First-principles data

According to r²SCAN+rVV10, polar orthorhombic (Pca21) Hf0.5Zr0.5O2 with Ce on 6.25% of the cation sites ((001) film at -2% biaxial strain, one quasi-random Hf15Zr15Ce2O64 cell) has an effective coordination number of Ce of 6.7, a mean bond length of Ce of 2.246 Å, an effective coordination number of Hf of 6.8, a mean bond length of Hf of 2.120 Å, an effective coordination number of Zr of 6.8 and a mean bond length of Zr of 2.131 Å.
At the r²SCAN+rVV10 level, non-polar orthorhombic (Pbcn) HfO2 with Ce on 12.5% of the cation sites, with the dopants filling adjacent cation planes in turn, normal to the polar phase's a axis (no external stress, supercell composition Hf28Ce4O64) shows an effective coordination number of Ce of 5.7, a mean bond length of Ce of 2.219 Å, an effective coordination number of Hf of 5.8, a mean bond length of Hf of 2.086 Å, an effective coordination number of O of 2.9 and a mean bond length of O of 2.098 Å.
According to r²SCAN+rVV10, monoclinic (P21/c) HfO2 with Ce on 6.25% of the cation sites (clamped to the polar phase's (111) plane at +3% biaxial strain, in its own lowest orientation, one quasi-random Hf30Ce2O64 cell) has an effective coordination number of Ce of 6.6, a mean bond length of Ce of 2.252 Å, an effective coordination number of Hf of 6.7, a mean bond length of Hf of 2.132 Å, an effective coordination number of O of 3.4 and a mean bond length of O of 2.136 Å.
According to r²SCAN+rVV10, cerium-substituted P21/c ZrO2 (6.25% of cation sites) with the dopants filling adjacent cation planes in turn, the planes stacked along the polar phase's b axis (no external stress, supercell composition Zr30Ce2O64) has an effective coordination number of Ce of 6.7, a mean bond length of Ce of 2.258 Å, an effective coordination number of Zr of 6.7, a mean bond length of Zr of 2.145 Å, an effective coordination number of O of 3.4 and a mean bond length of O of 2.151 Å.